Simulation summary

| formula | space group | functional | remark | result |
|---|---|---|---|---|
| Ba₄Nb₂O₁₂W | R3m, #160 | r2SCANh | - | energy of formation -3.1 eV/atom |
| MnO₈Sr₄Ti | Cmmm, #65 | r2SCAN+U | - | net moment 0.0 μB/atom |
| Ag₂BaMnO₈V₂ | P3̄, #147 | r2SCAN+U | the magnetic order is undecided | largest atomic moment 4.18 μB; magnetisation 0.30 T; lead of parallel spins over the best other order 0.0 meV per magnetic atom |
| (21̄1̄2) N₂OTi₆ surface | P3̄1m, #162 | r²SCAN | - | surface energy 2.3 J/m2 |
| tetragonal LaOF | P4/nmm | a fit to the RPA's screening (on r2SCAN's bands) | - | inverse range of the screening 1.41 Å⁻¹ |
| C₂MgZr₃ | P6₃/mmc, #194 | r²SCAN | - | volume 17 Å³/atom |
| AsCsF₄ | P2₁, #4 | PBE0 | - | static permittivity 6 |
| CoHf₂ | I4/mcm, #140 | r²SCAN | - | bulk modulus 131 GPa |
| (100) half-Heusler MnPtSb surface | - | r²SCAN | - | surface energy 1.2 J/m2 |
| As₂Mg | I4₁22, #98 | r²SCAN | - | net moment 0.0 μB/atom |
| AlGa₂InO₆ | Pna2₁, #33 | r²SCAN | - | density 5.87 g/cm³; cohesive energy 5.16 eV/atom |
| N₃WY | C2/c, #15 | Boltzmann equation in the hybrid HSE06 | - | share of the lattice thermal conductivity that is tunnelling between modes at 300 K by the Boltzmann equation in HSE06 4.00 %; ratio of the best direction's lattice thermal conductivity to the worst's at 300 K by the Boltzmann equation in HSE06 1.94; lattice thermal conductivity in its worst direction at 300 K by the Boltzmann equation in HSE06 5.66 W/(m K); mean width of the phonons, as a share of their frequency, in HSE06 at 300 K 1.7 %; mean lattice thermal conductivity in HSE06 at 300 K 7.75 W/(m K) |